Calculated properties

[r2SCAN+U] La₈Cu₇NbO₂₄ (Pm-3m, No. 221): magnetic moment = 0.03 μ_B/atom
[DFT-r2SCAN] TbNi₄Cu (P-6m2, No. 187): elastic shear modulus = 73 GPa, Young's modulus = 189 GPa
[r2SCANh] CdGaSbTe (R3m, No. 160): calculated smallest valence-to-conduction band separation at the same k-point = 0.73 eV, crystallographic density D_x = 5.67 g/cc, ΔE vs. competing phases = 47 meV per atom
[DFT-r2SCAN] Ba₂Pt₄As₂P (I-4m2, No. 119): calculated VBM–CBM gap = 0.00 eV
[r2SCAN+rVV10] Dy₂Se₃ (Pnma, No. 62), (301) surface plane: specific surface energy = 0.87 J/m^2
[DFT-r2SCAN] MgAl₂SiN₄ (Pmn2₁, No. 31), (010) surface plane: non-dissociative H₂ adsorption energy with the r2SCAN functional = -0.19 eV
[r2SCAN with the RPA's correction] Zr₇NbN₈ (Fm-3m, No. 225), neutral vacancy on the nitrogen sublattice: RPA-corrected E_f(V_N) = 3.19 eV
[DFT-r2SCAN] K₃SnSe₃ (P2₁/c, No. 14), neutral vacancy on the selenium sublattice: vacancy-induced Δμ_tot = 0.00 Bohr magnetons
[r2SCAN+rVV10] La₃CrN₅ (I4/mcm, No. 140), neutral vacancy on the nitrogen sublattice, in the nitrogen-rich limit: E_f = 1.26 eV
[r2SCAN+rVV10] B1 YP: magnetic moment = 0.00 μ_B/atom
[DFT-r2SCAN] Ba3PtZn2 (Pnma), neutral Pt vacancy: vacancy-induced Δμ_tot = 0.11 Bohr magnetons
[DFT-r2SCAN] AgAu₅Si (P4/mmm, No. 123): bulk modulus B_0 = 138 GPa
[DFT-r2SCAN] Mn₆Fe₇ (P-1, No. 2): ΔE_f = 0.10 eV per atom
[r2SCAN+rVV10] ordered HgTe₀.₈S₀.₂ (Imm2, No. 44), (121) surface plane: specific surface energy = 0.31 J/m^2
[DFT-r2SCAN] ordered Mg₀.₂Cd₀.₈O (I-4, No. 82): r2SCAN electronic dielectric constant = 5.23
[BEEF-vdW] Hf₄Co₂Cd₅ (P2/m, No. 10): crystallographic density D_x = 10.39 g/cc, ΔE vs. competing phases = 27 meV per atom, density of states at the Fermi energy = 0.61 per eV per atom
[DFT-r2SCAN] Li₂Rh₂C (P4/mmm, No. 123), face: (1 1 3): ⟨γ⟩_Wulff = 1.40 J/m^2, surface area fraction of the dominant form on the equilibrium crystal shape = 32 %, particle flatness (Wulff model) = 1.77, degree of elongation of the equilibrium particle shape = 1, equilibrium morphology sphericity = 0.90, formation energy ΔE_f for a 5 nm crystallite = -0.036 eV per atom
[DFT-r2SCAN] TbHf₂Co₉ (R-3m, No. 166), (01-18) surface plane: specific surface energy = 2.24 J/m^2
[DFT-PBEsol] Pd₂B (Pnnm, No. 58), (101) surface plane: specific surface energy = 1.80 J/m^2
[DFT-r2SCAN] Sc₃SeS₃ (I4₁32, No. 214), (100) surface plane: specific surface energy = 0.56 J/m^2
[r2SCAN+U] MgFe₂O(PO₄)₂ (Pnma, No. 62): cell volume per atom = 11.4 Å3/atom
[DFT-HSE06] MgSn₂B₂O₈ (P-1, No. 2): calculated smallest valence-to-conduction band separation at the same k-point = 4.05 eV
[DFT-r2SCAN] Co2Al3 (I4/mmm): crystallographic density D_x = 5.42 g/cc, ΔE vs. competing phases = 19 meV per atom, cohesive energy of the solid = 4.50 eV per atom, density of states at the Fermi energy = 0.24 per eV per atom
[DFT-r2SCAN] Mn16Rh15HgSi16 (Cm): elastic shear modulus = 73 GPa, Young's modulus = 188 GPa